Simulation summary

adsorbate-free W(110), surface W atom (bonded to 10 W, and to N of the adsorbate; level with the adsorbate-free surface's top heavy atom; one of 4 alike) beside reacted NO (split into N (on W) and O (on W)), at a coverage of 0.88/nm² / RPBE ΔSCF on r²SCAN+rVV10 geometries (remark: its lab check passed, but had no case like this; other products may be lower) / core-level W 4f7/2 binding energy (from the Fermi level, calibrated to one measured line): 31.40 eV / core-level W 4f7/2 binding-energy shift (relative to the substrate's own line): 0.01 eV